Calculated properties

HSE gives monoclinic Lu2NbVO8 in #5 a calculated min. direct gap of 4.196 eV and a median ħω of optical transitions of 8.923 eV. B3PW91 gives tetragonal AgHg2AlSe4 in #121 a calculated min. direct gap of 1.232 eV.